DFT results

Q: What does GGA-PBEsol give for Pd6Au5Cd [P2/m]?
A: The mean distance from the Cd site to its 12 nearest neighbours is 2.821 Å.

Task: estimate the vdW-DF-C09 result for lead tin zinc selenide (Pb5SnZnSe7) [#160] (at a pressure of 6 GPa).
Answer: volume 24.9 Å³ per atom

Q: What does DD-RSH-CAM give for Cd4SeSTe2 [Aem2]?
A: The theoretical band gap is 1.57 eV.

Task: estimate the DD-r2SCANH result for C6H28N6S6Pb2 [#2].
Answer: theoretical band gap 3.79 eV

Task: estimate the r2SCAN+rVV10 result for the Hf-Pd-Al compound Hf3Pd2Al3 [#189] (uniaxial [1-100] strain of -1%).
Answer: density of states within about 0.2 eV of the Fermi level 0.527 states/eV per atom

Q: What does TASK give for barium copper titanium sulfide (BaCu2TiS4) [#23] (at a pressure of 3 GPa)?
A: The theoretical band gap is 0.78 eV.

Task: estimate the GGA-PBEsol result for Sr2NiSO6 [#87].
Answer: formation energy -1.80 eV per atom

Q: What does GGA-PBEsol give for silver hafnium hydride (Ag3HfH7) [#42]?
A: The hole mass (harmonic mean over directions) is 0.465 m_e.